1. ZrTi5Ir6 (Immm, #71): r²SCAN Zr-4d N(E_F) per eV per Zr atom 0.71, Ti-3d N(E_F) per eV per Ti atom 0.83, Ir-5d N(E_F) per eV per Ir atom 0.26
2. La3Pt8Ge3 (C2/m, #12): r²SCAN La-5d N(E_F) per eV per La atom 0.41, La-4f N(E_F) per eV per La atom 0.061, Pt-5d N(E_F) per eV per Pt atom 0.23, Ge-4s N(E_F) per eV per Ge atom 0.056, Ge-4p N(E_F) per eV per Ge atom 0.39
3. Pd4Pt4Al (I4/mmm, #139): r²SCAN Pd-4d N(E_F) per eV per Pd atom 1.04, Pt-5d N(E_F) per eV per Pt atom 1.22, Al-3p N(E_F) per eV per Al atom 0.15
4. Co3O5F (P2/m, #10): r2SCAN+U Co-3d N(E_F) per eV per Co atom 0.27, O-2p N(E_F) per eV per O atom 0.29, F-2p N(E_F) per eV per F atom 0.014
5. La2RhSn2 (C2/m, #12): r²SCAN La-5d N(E_F) per eV per La atom 0.40, La-4f N(E_F) per eV per La atom 0.065, Rh-4d N(E_F) per eV per Rh atom 0.35, Sn-5s N(E_F) per eV per Sn atom 0.018, Sn-5p N(E_F) per eV per Sn atom 0.38
6. SrCa8Rh2 (C2/m, #12): r²SCAN Sr-4d N(E_F) per eV per Sr atom 1.31, Ca-3d N(E_F) per eV per Ca atom 0.46, Rh-4d N(E_F) per eV per Rh atom 0.24
7. MgTi (Pmmn, #59): r²SCAN Ti-3d N(E_F) per eV per Ti atom 0.70
8. CaTaNb2O8 (Cmmm, #65): r²SCAN Ca-3d N(E_F) per eV per Ca atom 0.002, Ta-5d N(E_F) per eV per Ta atom 0.048, Nb-4d N(E_F) per eV per Nb atom 0.12, O-2p N(E_F) per eV per O atom 0.006
9. Hf2VMn3 (R-3m): r²SCAN Hf-5d N(E_F) per eV per Hf atom 0.42, V-3d N(E_F) per eV per V atom 0.30, Mn-3d N(E_F) per eV per Mn atom 0.67
10. Pd2ZnAl3 (P4/mmm, #123): r²SCAN Pd-4d N(E_F) per eV per Pd atom 0.11, Zn-3d N(E_F) per eV per Zn atom 0.006, Al-3p N(E_F) per eV per Al atom 0.17
11. Mg2TaPd8 (C2/m): r²SCAN Ta-5d N(E_F) per eV per Ta atom 1.11, Pd-4d N(E_F) per eV per Pd atom 0.30
12. Ca3Au8Sn3 (C2/m, #12): r²SCAN Ca-3d N(E_F) per eV per Ca atom 0.33, Au-5d N(E_F) per eV per Au atom 0.088, Sn-5s N(E_F) per eV per Sn atom 0.063, Sn-5p N(E_F) per eV per Sn atom 0.59